DFT results

A neutral In-on-P antisite (next to 1 Al and 3 In) in In3Al2P2As3 (Cm) (30-atom cell) was studied in PBE (remark: doubtful: the moment doesn't fit the electron count, so bands are partly filled on this k-mesh), where its net spin magnetic moment per cell equals 1.098 μ_B and its largest atomic spin magnetic moment equals 0.159 μ_B. Ta$_{2}$NbN$_{3}$ (P$\bar{6}$) was studied in PBEsol (remark: doubtful: it includes the strain energy of another functional's geometry), where its ΔH$_{f}$ equals -1.36 eV per atom. Within PBEsol, a neutral In vacancy in ZnInAlO$_{4}$ (Imma) (28-atom supercell, elemental reference states) is found to have a formation energy of 7.80 eV. The (100) surface of MgZnF4 (P-421m) (9.5 Å film) was studied in GLLB-SC, where its calculated band gap equals 8.42 eV. The (001) facet of elemental cadmium (I4/mmm) (13.1 Å thick) was studied in LDA, where its average DOS within approximately ±0.2 eV of the Fermi level equals 0.461 states/eV per atom. Within r2SCAN, the (100) facet of HfSnO$_{4}$ (Cmmm) (13.5 Å thick) is found to have an average nearest-neighbor distance of 2.020 Å, a vertical distance between the film's topmost and bottommost nuclei of 12.91 Å and a shortest interatomic distance of 1.953 Å. Within PW91, a (0001) film of TaSi2 (about 9 Å thick) is found to have a workfunction of 4.25 eV. Within PBE, the (010) surface of MgCu2O3 (Pmmn) (9.5 Å film) is found to have a workfunction of 5.48 eV.